tetragonal AgGaSe2 (110)/trigonal SnSe2 (0001) junction / r²SCAN+rVV10 / work of separation: 0.20 J/m² / shortest nearest-neighbor distance across the interface: 3.40 angstrom / interfacial dipole shift: -0.09 eV
face-centered cubic Pt (100)/tetragonal BaWO4 (001) junction / r²SCAN+rVV10 (remark: this method failed a lab check: work of separation) / work of separation: 0.83 J/m²
I-42d CdSnP2(110) on P-4m2 InGaP2(100) [zincblende (110)] / r²SCAN+rVV10 / work of separation: 1.75 J/m² / distance between the closest film and substrate atoms: 2.34 angstrom / potential step due to the interface dipole: -0.20 eV
orthorhombic LaYO3 (100)/cubic PtP2 (110) junction / r²SCAN+rVV10 / work of separation: 1.34 J/m² / shortest nearest-neighbor distance across the interface: 2.16 angstrom / interfacial dipole shift: -1.22 eV
hexagonal close-packed Lu (0001)/cubic NiAl (111) junction / r²SCAN+rVV10 / work of separation: 3.83 J/m² / shortest nearest-neighbor distance across the interface: 2.44 angstrom / ΔΦ (Lu relative to NiAl): -0.85 eV
hexagonal NiAs (10-10)/cubic CdSe (110) junction / r²SCAN+rVV10 (remark: this method failed a lab check: work of separation) / work of separation: 0.53 J/m²
Pm-3m CuAu3(110) on P4/mmm MnIr(110) / r²SCAN+rVV10 / work of separation: 3.68 J/m² / shortest nearest-neighbor distance across the interface: 2.54 angstrom / ΔΦ (CuAu3 relative to MnIr): -0.11 eV
hexagonal WC (11-20)/tetragonal PtS (101) junction / r²SCAN+rVV10 (remark: this method failed a lab check: work of separation) / work of separation: 2.41 J/m²